compound; symmetry; system; method; remark; result; measured
wurtzite ZnSe; -; -; HSE06@PBE; -; computed smallest direct gap 2.357 eV; band gap = 2.8 eV (wurtzite)
(010) orthorhombic TiO₂ surface; Pnma, No. 62; 3.8 Å thick film; hybrid DFT (HSE06); -; electron affinity 3.7 eV; TiO2 (phase not stated): electron affinity = 4 eV
orthorhombic TiTaCoAl₃; Amm2, No. 38; -; DFT (PBEsol); -; density of states within about 0.2 eV of the Fermi level 0.441 states/eV per atom; -
Pb3S2Se; Immm; -; DFT (PBEsol); without LO-TO splitting; highest zone-center phonon 203 cm-1; -
(110) rock-salt ScS surface; -; 9.1 Å thick film; DFT (r2SCAN); -; density of states within about 0.2 eV of the Fermi level 0.712 states/eV per atom; -
(010) monoclinic ordered MgS₀.₅Te₀.₅ surface; Cm, No. 8; 10.8 Å thick film; DFT (PBE); -; surface energy 0.3 J/m2; -
rhombohedral GeSb₂Se₄; R3m, No. 160; free-standing 2D crystal, 1 monolayer; rev-vdW-DF2; -; "mean distance to the nearest neighbour 2.784 Å; height between the outermost atoms 10.53 Å; lattice constant a 3.990 Å"; -
ScInO3; R32; -; MACE-MPA-0+D3(BJ) (machine-learned potential); -; volume 12 Å³/atom; -
hexagonal perovskite RbNiCl₃; -; substitutional Cu impurity at the Ni site (CuNi), 1/6 substitution; DFT (PBEsol); doubtful: the moment doesn't fit the electron count, so bands are partly filled on this k-mesh; "net spin moment of the cell 10.85 μB; largest spin moment on one atom 1.413 μB"; -
orthorhombic C; Fmmm, No. 69; free-standing 2D crystal, 3 layers thick; rev-vdW-DF2; -; "mean distance to the nearest neighbour 1.425 Å; height between the outermost atoms 6.767 Å; mean spacing of the layers 3.384 Å"; -
AlBAsSb; R3m; (11-20) surface, 7.8 Å film; DFT-LDA; -; electron affinity 4.5 eV; -
Zn3CdO4; Pm-3m; -; DFT (PBE); -; "density of states within about 0.4 eV of the Fermi level 0.032 states/eV per atom; shear modulus (Hill average) 54.11 GPa; Young's modulus (Hill average) 145.1 GPa; highest zone-centre vibration of the computed cell 507.8 cm⁻¹; Poisson's ratio (Hill average) 0.341; longitudinal speed of sound in a polycrystal 5.706 km/s"; -
ScCo2Si2; I4/mmm; (100) surface, 7.5 Å film; PET-OMat-S (machine-learned potential); -; surface energy 2.3 J/m2; -
Tl₂O; -; free-standing 2D crystal; DFT (PBEsol); -; ionization potential 4.9 eV; -
trigonal In₃PSb₂; P3m1, No. 156; neutral antisite In on the Sb sublattice (InSb) (site 1 of 2), 24-site supercell; DFT (PBE); -; density of states within about 0.4 eV of the Fermi level 0.184 states/eV per atom; -
(010) monoclinic GeSi₂N₄ surface; P2₁/m, No. 11; 4.5 Å thick film; HSE06@PBE; -; computed smallest direct gap 2.026 eV; -